(101)-oriented alpha-cristobalite SiO2 with 4.9 Q3 Si-OH surface sites per nm², gain peak (mostly the C-H stretch of CH2 bonded to two C) in the infrared difference spectrum (after less before, reacting groups only, field normal to the surface, 20 cm-1 line width) of the step O-H* + Ir(MeCp)(chd) → O-Ir(chd)* + MeCpH (chd = 1,3-cyclohexadiene), 1.6 nm² supercell
functional: r2SCAN+rVV10
remark: not checked against measurements; the product may have lower forms
infrared intensity gained (per cell, as that of one line of the same height): 4.5 km/mol

otherwise H-covered Si(110), gain peak (mostly the Si-H stretch of SiH bonded to three Si; the higher in wavenumber of 2 such) in the infrared difference spectrum (after less before, reacting groups only, field normal to the surface, 20 cm-1 line width) of the step GaCl3(g) → GaCl2* + Cl* (at two bonded surface atoms (bare Si and bare Si)), 1.3 nm² cell
functional: r2SCAN+rVV10
remark: not checked against measurements; the product may have lower forms
infrared intensity gained (per cell, as that of one line of the same height): 11 km/mol